Mo1 P1 (F-43m) by TPSS → density of states within about 0.2 eV of the Fermi level 0.695 states/eV per atom, mean Fermi velocity 2.766 10⁵ m/s, spin polarisation near the Fermi level -46.45 %, largest spin moment on one atom 0.761 μB
cubic GeS (Fm-3m) by rev-vdW-DF2 → bulk modulus 64 GPa; vs lab value: GeS (alpha-SnS type, Pnma): bulk modulus = 40.7 GPa
Ge1 Pd2 Pt4 Si2 (Immm), uniaxial [010] strain of +3%, laterally clamped by DFT-r2SCAN → mean distance to the nearest neighbour 2.486 Å, shortest distance from Ge to its first shell of neighbours 2.549 Å, longest distance from Ge to its first shell of neighbours 2.589 Å
Mo1 S1 Se1 Te2 V1 (P3m1), external pressure of 0.5 GPa by SCAN → net moment 0.2 μB/atom
Co3 Fe2 Pd1 (P3m1) by MACE-MPA-0 (machine-learned potential) → lowest optical phonon at the zone centre (negative if imaginary) 61.32 cm⁻¹
Co1 Nb1 Ru1 (Imma), (100) biaxial strain, ε = -1% by DFT-PBEsol → lattice constant a 4.833 Å, lattice constant b 4.931 Å, lattice constant c 6.830 Å, density 10.32 g/cm³, mean distance to the nearest neighbour 2.550 Å, shortest distance from Co to its first shell of neighbours 2.417 Å
Al2 O7 Zr2 (C2/m) by DFT-r2SCAN → lattice constant a 7.569 Å, lattice constant b 7.300 Å, lattice constant c 5.233 Å, density 4.197 g/cm³, mean distance to the nearest neighbour 1.809 Å, β of the conventional cell 107.5 °
Bi1 Li3 (P6_3/mmc), +2.4% strain applied along the [11-20] axis by DFT-PBEsol → calculated band gap 0.3 eV; vs lab value: unstrained Bi1 Li3 (Fm-3m): band gap = 0.7 eV (thermal gap)
Nb1 O4 Ti1 (P2_1/c) by DFT-PBEsol → density 5.119 g/cm³, mean distance to the nearest neighbour 1.985 Å, lattice constant a 5.576 Å, lattice constant b 4.720 Å, lattice constant c 5.595 Å, β of the conventional cell 115.5 °
Ni1 O2, 2D sheet by SCAN → electron affinity 7.0 eV
CoCu2 (Fm-3m) by DFT-PBEsol → volume 13 Å³/atom
tetragonal KSbF6 (P4_2/mcm), external pressure of 5 GPa by HSE06@PBE → calculated smallest direct gap 7.683 eV
Ag1 F3 Rb1 (I4/mcm), cell parameters taken from CsAgF3 by DFT-PBE → mean distance to the nearest neighbour 2.340 Å, mean distance from the Rb site to its 12 nearest neighbours 3.220 Å
BiSbI6, sheet, -1% uniaxial strain along a shortest lattice vector by DFT-PBE → electron affinity 4.0 eV
Fe6 Si1 Zn1 (P2/m), -1.6% strain applied along the [100] axis by DFT-PBE → volume 12 Å³/atom
As2 W1 (C2/m), cell parameters taken from NbAs2 by DFT-r2SCAN → mean distance to the nearest neighbour 2.610 Å, mean distance from the W site to its 11 nearest neighbours 2.858 Å